Simulation summary

HgMn3Cl8 (R-3m, no. 166); r²SCAN+U+rVV10; zz component of the Mn electric-field-gradient tensor in its principal axis system: 0.91 ×10²¹ V/m²; EFG asymmetry parameter η at the Mn site: 0.79; abs(CQ) for Mn: 7.30 MHz; highest-frequency Mn NQR line: 2.00 MHz
HfCd2In (P4/mmm, no. 123); DFT-r2SCAN; zz component of the Hf electric-field-gradient tensor in its principal axis system: 1.93 ×10²¹ V/m²; EFG asymmetry parameter η at the Hf site: 0.00; abs(CQ) for Hf: 157 MHz; highest-frequency Hf NQR line: 33.7 MHz; zz component of the Cd electric-field-gradient tensor in its principal axis system: 9.83 ×10²¹ V/m²; EFG asymmetry parameter η at the Cd site: 0.11
Mg3RhIn4 (I4/mmm, no. 139); DFT-r2SCAN; real permittivity ε′ at 633 nm: -11; imaginary part of the relative permittivity at 633 nm: 23
NH4V(NH3)O(PO4) (P2_1, no. 4); r²SCAN+U+rVV10; E_VBM − E_VBM(opposite spin): 1.69 eV; fully spin-polarised energy range at the bottom of the conduction band: 0.72 eV